Computed values

4H-carborundum, Cl-on-C substitution neighboring a P-on-Si substitution, 4H host, C-sublattice h site and Si-sublattice k site, -1 charge state, spin-1/2, near-C1 symmetry by PBEsol on HSE06 geometries => net unpaired spin on all carbon atoms combined 0.31 electrons, net unpaired spin on all chlorine atoms combined 0.02 electrons, net unpaired spin on all phosphorus atoms combined 0.01 electrons, net unpaired spin on all silicon atoms combined 0.66 electrons